DFT results

formula & space group & case & theory & remark & result \\
\hline
ordered Mo$_{0.2}$W$_{0.8}$Ge$_{0.6}$Si$_{1.4}$ & Cm, no. 8 & - & DFT-PBE & - & electronic density of states near the Fermi level (within about 0.4 eV) 0.163 states/eV per atom \\
ordered In$_{0.75}$Ga$_{0.25}$Te$_{0.25}$Se$_{0.75}$ & P3m1, no. 156 & [11$\bar{2}$0]–[1$\bar{1}$00] shear strain: +2.25% & PBE+D3(BJ) & - & average nearest-neighbor distance 2.644 Å; shortest center-to-vertex distance in the Te coordination polyhedron 2.799 Å; distance from tellurium to the furthest atom in its first coordination sphere 2.799 Å \\
PdCo$_2$Si$_6$ & Immm, no. 71 & - & WC & - & calculated E$_g$ 0.00 eV \\
ordered Sn$_{0.5}$Ge$_{0.25}$Si$_{0.25}$O$_2$ & Pmmm, no. 47 & - & BLYP & - & V/N 11.5 Å^3/atom \\
ordered Ba$_{0.5}$Ca$_{0.5}$ZrO$_3$ & P4/mmm, no. 123 & - & DFT-r2SCAN & - & calculated minimum direct band gap 3.871 eV \\
In$_2$AlPAs$_2$ & Cm, no. 8 & at a pressure of 2 GPa & DFT-PBE & - & m$_e$* 0.05 m_e \\
Sn$_2$PbSi$_5$ & Pm, no. 6 & at the lattice parameters of Sn$_2$GeSi$_5$ & optB86b-vdW & doubtful & electronic density of states near the Fermi level (within about 0.2 eV) 0.040 states/eV per atom \\
1T-HfSe$_2$ & P$\bar{3}$m1, no. 164 & [11$\bar{2}$0]–[0001] shear strain: +2.25% & DFT (LDA) & - & E(ε) − E(0) 0.569 meV/atom; stress in shear 0.349 GPa \\
Ba$_2$HgB$_2$O$_6$ & R$\bar{3}$m, no. 166 & - & HSE06@PBE & - & calculated E$_g$ 3.33 eV \\
Li2CaSi & P4/mmm & P4/mmm order with 33% unlike pairs & TPSS & doubtful: it includes the strain energy of another functional's geometry & ΔE vs. Fm$\bar{3}$m order 334.3 meV/atom \\
Hf$_2$Ta$_3$WC$_6$ & C2, no. 5 & - & DFT-PBEsol & doubtful: it includes the strain energy of another functional's geometry & formation energy from the elements -0.73 eV per atom \\
AgLiClBr & P3m1, no. 156 & +3% biaxial strain parallel to (10$\bar{1}$0) & GW (G₀W₀@PBE) & - & calculated minimum direct band gap 3.897 eV \\
BaLa$_2$Ni$_2$O$_7$ & I4/mmm, no. 139 & - & PBE+U & - & V/N 13.2 Å^3/atom \\
Li$_6$MgF$_8$ & Fm$\bar{3}$m, no. 225 & -2% biaxial strain parallel to (110) & PET-MAD-S 1.6 (machine-learned potential) & - & E(ε) − E(0) 3.196 meV/atom; mean biaxial stress (tension positive) -2.937 GPa \\
PdNiGe$_2$ & P2$_1$/m, no. 11 & - & DFT-PBEsol & - & unit-cell parameter a 5.560 Å; lattice parameter b 3.485 Å; cell length c 5.990 Å; D$_{calc}$ 8.880 g/cm^3; average nearest-neighbor distance 2.388 Å; β angle of the conventional unit cell 90.32 deg \\
BaSn$_3$ & Pm$\bar{3}$m, no. 221 & - & DFT-PBEsol & doubtful & electronic density of states near the Fermi level (within about 0.2 eV) 0.346 states/eV per atom; avg. Fermi velocity v$_F$ 5.146 10⁵ m/s \\